First-principles data

hexagonal HfB$_{2}$, point defect Cr$_{\mathrm{Hf}}$, 25% Cr
functional: DFT (r2SCAN)
lattice parameter a: 3.087 Å
lattice constant c: 3.399 Å
average of the 12 shortest interatomic distances from the doping site: 2.453 Å
ΔV/V (per-atom volumes): -5.144 %

LiLa2FeO6 (R-3), Cu substituting for Fe, 1 in 4
functional: DFT (r2SCAN)
remark: not the ground state
lattice parameter a: 5.445 Å
lattice constant c: 13.09 Å
average of the 6 shortest interatomic distances from the doping site: 1.854 Å
ΔV/V (per-atom volumes): -0.109 %

VNbO$_{4}$ (I$\bar{4}$m2), point defect Sn$_{\mathrm{Nb}}$, 11.1% Sn
functional: DFT (r2SCAN)
lattice parameter a: 3.870 Å
lattice constant c: 9.779 Å
average of the 6 shortest interatomic distances from the doping site: 2.042 Å
ΔV/V (per-atom volumes): 0.602 %

HfS$_{2}$ (R$\bar{3}$m)
functional: HSE06+D3
lattice parameter a: 3.618 Å
lattice constant c: 18.43 Å
mass per unit volume: 5.786 g cm⁻³
average nearest-neighbor distance ⟨d$_{NN}$⟩: 2.533 Å
mean bond length at the Hf site for 6-fold coordination: 2.533 Å
expt.: HfS2 (P-3m1): density = 6.03 g/cm³

Pd$_{4}$Ni$_{4}$Ge$_{5}$Si$_{3}$ (Pm), point defect Al$_{\mathrm{Ni}}$ (next to 5 Ge, 3 Ni, 1 Pd and 1 Si), 1 in 8
functional: DFT (r2SCAN)
lattice parameter a: 8.169 Å
cell parameter along the b axis: 3.532 Å
lattice constant c: 8.136 Å
average of the 10 shortest interatomic distances from the doping site: 2.688 Å
ΔV/V (per-atom volumes): 2.198 %

Ag$_{2}$SnGeBr$_{6}$ (R3)
functional: DFT (r2SCAN)
lattice parameter a: 7.406 Å
lattice constant c: 20.48 Å

AmOCl (P4/nmm), point defect I$_{\mathrm{Cl}}$, 1 in 8
functional: DFT-PBEsol
lattice parameter a: 3.950 Å
lattice constant c: 6.937 Å
average of the 13 shortest interatomic distances from the doping site: 3.295 Å
ΔV/V (per-atom volumes): 4.054 %

2H-NbS$_{2}$, point defect Br$_{\mathrm{S}}$, 6.25% Br
functional: r²SCAN+rVV10
lattice parameter a: 3.345 Å
lattice constant c: 12.19 Å
average of the 3 shortest interatomic distances from the doping site: 2.701 Å
ΔV/V (per-atom volumes): 1.665 %

SnZrNb$_{2}$S$_{8}$ (P3m1), point defect Pb$_{\mathrm{Sn}}$, 1 in 4
functional: r²SCAN+D3(BJ)
lattice parameter a: 3.534 Å
lattice constant c: 23.49 Å
average of the 6 shortest interatomic distances from the doping site: 2.612 Å
ΔV/V (per-atom volumes): 0.515 %

Cu$_{3}$Al$_{4}$ (R3m)
functional: DFT (r2SCAN)
lattice parameter a: 2.739 Å
lattice constant c: 44.64 Å
mass per unit volume: 5.130 g cm⁻³
average nearest-neighbor distance ⟨d$_{NN}$⟩: 2.591 Å
closest atom–atom distance: 2.545 Å

chalcopyrite ZnGeAs$_{2}$, point defect Ti$_{\mathrm{Zn}}$, 1 in 8
functional: DFT (r2SCAN)
lattice parameter a: 5.704 Å
lattice constant c: 11.21 Å
average of the 4 shortest interatomic distances from the doping site: 2.519 Å
ΔV/V (per-atom volumes): 1.225 %

Heusler TiPd2Al (Fm-3m), Hf substituting for Ti, 1 in 8
functional: DFT (r2SCAN)
lattice parameter a: 6.233 Å
average of the 8 shortest interatomic distances from the doping site: 2.756 Å
ΔV/V (per-atom volumes): 1.110 %

cubic Hf$_{3}$N$_{4}$ (I$\bar{4}$3d), point defect Au$_{\mathrm{Hf}}$, 1 in 12
functional: DFT (r2SCAN)
lattice parameter a: 6.744 Å
average of the 8 shortest interatomic distances from the doping site: 2.429 Å
ΔV/V (per-atom volumes): 1.663 %

Bi2Te3-type In$_{2}$Te$_{3}$, point defect Cu$_{\mathrm{In}}$, 1 in 14
functional: r²SCAN+D3(BJ)
lattice parameter a: 4.260 Å
lattice constant c: 28.62 Å
average of the 6 shortest interatomic distances from the doping site: 2.831 Å
ΔV/V (per-atom volumes): -2.733 %

Mg$_{2}$SiO$_{4}$ (Cmc2$_{1}$)
functional: hybrid DFT (HSE06)
lattice parameter a: 2.759 Å
cell parameter along the b axis: 9.375 Å
lattice constant c: 9.354 Å

CaRhGeSi$_{2}$ (I4mm)
functional: DFT (r2SCAN)
lattice parameter a: 4.181 Å
lattice constant c: 10.19 Å